With LDA, we obtain for monoclinic Cd2HfSnO6 (space group C2/m, no. 12) a bulk modulus of 200 GPa.
With MACE-MPA-0+D3(BJ) (machine-learned potential), we obtain for trigonal ScCu2GaO4 (space group P-3m1, no. 164) a bulk modulus of 131 GPa.